formula; symmetry; theory; net spin moment [μB per atom]
CsBaAuHg₃; P3m1; PBEsol; 0.00
BaC₈; P6/mmm; r2SCAN; 0.00